Computed values

formula; symmetry; system; functional; remark; result
ZrTa3Ga2(110); Fmm2, #42; 8.9 Å film; HISS; -; electronic DOS in a window of about ±0.2 eV centered on the Fermi energy 0.542 states/eV per atom
HfNbNiSi2; C2/m, #12; -; DFT-PBEsol; -; "electronic DOS in a window of about ±0.2 eV centered on the Fermi energy 0.518 states/eV per atom; Voigt–Reuss–Hill shear modulus 104.5 GPa; E_VRH 265.9 GPa; Poisson's ratio (Voigt–Reuss–Hill average) 0.272; longitudinal sound speed in the polycrystalline material 6.165 km/s; shear sound speed (polycrystalline) 3.451 km/s"
BaPtGa2; R-3m; (11-20) surface, 6.4 Å film; DFT-PBEsol; doubtful; electronic DOS in a window of about ±0.2 eV centered on the Fermi energy 0.881 states/eV per atom
TiTaNbRu3(110); P4mm, #99; 6.5 Å film; DFT (r2SCAN); doubtful; electronic DOS in a window of about ±0.2 eV centered on the Fermi energy 0.771 states/eV per atom
AgCu9; P4/m; (110) surface, 12.2 Å film; hybrid DFT (HSE06); doubtful; electronic DOS in a window of about ±0.2 eV centered on the Fermi energy 0.220 states/eV per atom
Ta3WMo(110); C2/m, #12; 8.6 Å film; BEEF-vdW; -; electronic DOS in a window of about ±0.2 eV centered on the Fermi energy 0.866 states/eV per atom
Ti4CrGa3; I4/mmm, #139; -; SOGGA; -; electronic DOS in a window of about ±0.2 eV centered on the Fermi energy 0.776 states/eV per atom
Zr6VGa2; -; (10-10) thin film, about 13 Å thick (on the ordered crystal's own axes), with In for the outermost Ga; DFT (r2SCAN); -; electronic DOS in a window of about ±0.2 eV centered on the Fermi energy 1.093 states/eV per atom
Ti5Si; Cmmm; (100) surface, 9.8 Å film; BEEF-vdW; -; electronic DOS in a window of about ±0.2 eV centered on the Fermi energy 1.380 states/eV per atom
Rb2CrCl4; I4/mmm; (100) surface, 7.4 Å film; DFT-PBEsol; -; "electronic DOS in a window of about ±0.2 eV centered on the Fermi energy 0.261 states/eV per atom; degree of spin polarisation around E_F 100 %; highest spin moment of any atom 3.557 μB"
HfPd3Al2(10-10); P-3m1, #164; 7.7 Å film; hybrid DFT (HSE06); -; electronic DOS in a window of about ±0.2 eV centered on the Fermi energy 0.392 states/eV per atom
Pt4Ag5(100); I4/mmm, #139; 8.5 Å film; DFT (r2SCAN); -; electronic DOS in a window of about ±0.2 eV centered on the Fermi energy 0.639 states/eV per atom
Hf3GaN(110); Cmcm, #63; 9.5 Å film; DFT-PBEsol; -; electronic DOS in a window of about ±0.2 eV centered on the Fermi energy 0.771 states/eV per atom
BaMgAuAg; R3m, #160; -; r²SCAN+SOC; -; "electronic DOS in a window of about ±0.2 eV centered on the Fermi energy 0.493 states/eV per atom; mean Fermi velocity ⟨v_F⟩ 5.953 10⁵ m/s"
Mg2FeGa3(10-10); P63/mmc, #194; 4.5 Å film; DFT (r2SCAN); -; "electronic DOS in a window of about ±0.2 eV centered on the Fermi energy 0.373 states/eV per atom; highest spin moment of any atom 2.792 μB"
Nb2Ti3C5; C2/m; (100) surface, 4.4 Å film; DFT (r2SCAN); -; electronic DOS in a window of about ±0.2 eV centered on the Fermi energy 0.577 states/eV per atom